Calculated properties

Formula, Symmetry, System, Method, Remark, Result
(01-12) GaF₃ at the fivefold site, -, "reaction Ga* + F* + CH3OH(g) → Ga(OCH3)* + HF(g) at a top Ga atom (originally bonded to 5 F), surface unit cell of 2.01 nm²", r²SCAN+rVV10, not checked against measurements, reaction energy of the ligand's uptake -0.22 eV
HF adsorbed on α-Al₂O₃(0001) fluorinated to 5.1 terminal (μ1) F and 5.1 bridging F per nm², -, 0.73 intact molecules per nm², r²SCAN+rVV10, a bond of the surface opens, "shortest bond from adsorbate F to surface Al 1.88 Å; shortest hydrogen bond (F-H···F, from the adsorbate's H to the acceptor) 1.38 Å; largest change in F-H bond length on adsorption 0.083 Å"
"layered hexagonal GaN, held flat, with Zr substituted on 18.8% of cation sites and 6.25% of cation sites left vacant for charge compensation", -, "σ = 0, single SQS configuration, Ga₃₆Zr₉N₄₈", DFT-LDA, the same calculation in HSE06 missed its lab check, theoretical band gap (counting any defect levels) 1.69 eV
Cl substituting for Rh at the coincidence interface of RhAl(110) with O-terminated α-quartz SiO2(0001), -, "one solute atom per 1.25 nm², matched at 10:6 surface cells, rotated by 0°, SiO2 strained by 0.9% and -1.1%", r2SCAN meta-GGA, "not checked against measurements; an idealized interface, with no sites tried inside the SiO2; the partner has distorted; a lower, rearranged form isn't counted; the conductor would break within itself first; the fracture surfaces are metastable; the bare oxygen-rich face may have a lower form", free-surface segregation energy from a substitutional site in bulk RhAl (negative if bound) (solute on the RhAl fracture surface) -5.69 eV
single Hf atom on free-standing pristine h-BN monolayer, -, -, RPBE on r²SCAN+rVV10 geometries, the same calculation in r2SCAN+rVV10 missed its lab check, "binding energy (at its deepest site, against the free atom, positive if bound) 0.12 eV; energy relative to the free atom (at the transition state for passing through) 3.18 eV"
gaseous RuFCl⁺, -, "quartet, cation of: chlorofluororuthenium", ωB97X-D3(BJ), -, Ru-F distance 1.773 Å; Ru-Cl distance 2.108 Å; Cl-Ru-F angle 116 degrees
polar orthorhombic (Pca21) HfO2 with uncompensated vacancies on 1.56% of the O sites, -, "(001) film at 0% biaxial strain, Hf32O63 cell, single domain, axis 1 the long one and 3 along the polarization as counted from fluorite", DFT (PBEsol), not checked against measurements, "piezoelectric constant d33,f of a clamped film (along its normal) -3.88 pm/V"
3C-SiC, F-43m, "Ag on Si's site, neutral, 3 unpaired electrons", r²SCAN + T-matrix, not checked against measurements; leaves out scattering by the defect's spin or reorientation, resonant phonon-scattering frequency 3.8 THz